DFT (PBEsol) gives Cs3SeO4F [P-43m] a Poisson's ratio (Hill average) of 0.311, a longitudinal speed of sound in a polycrystal of 3.048 km/s, a transverse speed of sound in a polycrystal of 1.595 km/s and an elastic Debye temperature of 183.7 K.
DFT (PBEsol) gives TiNbF6 [No. 225] a Poisson's ratio (Hill average) of 0.357.
HSE06 hybrid DFT gives CaZnGe [No. 216] a Poisson's ratio (Hill average) of 0.279, a longitudinal speed of sound in a polycrystal of 4.425 km/s, a transverse speed of sound in a polycrystal of 2.449 km/s and an elastic Debye temperature of 289.8 K.
DFT (PBEsol) gives Rb2SeCl6 [No. 225] a Poisson's ratio (Hill average) of 0.265, a longitudinal speed of sound in a polycrystal of 2.789 km/s, a transverse speed of sound in a polycrystal of 1.578 km/s and an elastic Debye temperature of 173.1 K.
CAM-B3LYP predicts that ordered CsCd0.5Zn0.5F3 [No. 225] has a Poisson's ratio (Hill average) of 0.301, a longitudinal speed of sound in a polycrystal of 4.482 km/s, a transverse speed of sound in a polycrystal of 2.390 km/s and an elastic Debye temperature of 312.0 K.
HSE06 hybrid DFT gives Zr3GeO8 [No. 215] a Poisson's ratio (Hill average) of 0.316, a longitudinal speed of sound in a polycrystal of 7.834 km/s, a transverse speed of sound in a polycrystal of 4.065 km/s and an elastic Debye temperature of 614.1 K.
DFT (PBEsol) predicts that HfFeIrGa [No. 216] has a Poisson's ratio (Hill average) of 0.301, a longitudinal speed of sound in a polycrystal of 4.972 km/s, a transverse speed of sound in a polycrystal of 2.655 km/s and an elastic Debye temperature of 363.6 K.
DFT (PBEsol) predicts that Hf3RuCN3 [No. 221] has a Poisson's ratio (Hill average) of 0.269, a longitudinal speed of sound in a polycrystal of 6.169 km/s, a transverse speed of sound in a polycrystal of 3.468 km/s and an elastic Debye temperature of 512.8 K.
HSE06 hybrid DFT gives Ti4BN3 [No. 221] a Poisson's ratio (Hill average) of 0.212, a longitudinal speed of sound in a polycrystal of 10.23 km/s, a transverse speed of sound in a polycrystal of 6.190 km/s and an elastic Debye temperature of 955.1 K.
MACE-MPA-0 (machine-learned potential) predicts that Cd6HfO8 [No. 225] has a Poisson's ratio (Hill average) of 0.332, a longitudinal speed of sound in a polycrystal of 4.700 km/s, a transverse speed of sound in a polycrystal of 2.356 km/s and an elastic Debye temperature of 323.4 K.
DFT (PBEsol) gives LiZrRhPb [No. 216] a Poisson's ratio (Hill average) of 0.299, a longitudinal speed of sound in a polycrystal of 4.540 km/s, a transverse speed of sound in a polycrystal of 2.429 km/s and an elastic Debye temperature of 314.2 K.
optB86b-vdW predicts that Ir7Al [Fm-3m] has a Poisson's ratio (Hill average) of 0.253, a longitudinal speed of sound in a polycrystal of 5.459 km/s, a transverse speed of sound in a polycrystal of 3.139 km/s and an elastic Debye temperature of 427.8 K.
MACE-MPA-0 (machine-learned potential) gives Cs4AuCl3 [Pm-3m] a Poisson's ratio (Hill average) of 0.313, a longitudinal speed of sound in a polycrystal of 2.188 km/s, a transverse speed of sound in a polycrystal of 1.141 km/s and an elastic Debye temperature of 107.2 K.
DFT (PBEsol) predicts that Na3SeO4F [No. 215] has a Poisson's ratio (Hill average) of 0.374, a longitudinal speed of sound in a polycrystal of 4.466 km/s, a transverse speed of sound in a polycrystal of 2.006 km/s and an elastic Debye temperature of 278.9 K.
DFT (PBEsol) predicts that Cu3AsSe4 [P-43m] has a Poisson's ratio (Hill average) of 0.370, a longitudinal speed of sound in a polycrystal of 4.189 km/s, a transverse speed of sound in a polycrystal of 1.902 km/s and an elastic Debye temperature of 231.4 K. Measurements on Cu3AsSe4 (I-42m) find a longitudinal speed of sound of 3.5 km/s (298 K, ultrasound) and a transverse speed of sound of 2.1 km/s (298 K, ultrasound). Measurements on Cu3AsSe4 (sphalerite, F-43m) find a Debye temperature of 169 K.
DFT (PBEsol) predicts that Au2S [No. 224] (at 1 GPa) has a Poisson's ratio (Hill average) of 0.486, a longitudinal speed of sound in a polycrystal of 3.007 km/s, a transverse speed of sound in a polycrystal of 0.492 km/s and an elastic Debye temperature of 58.40 K.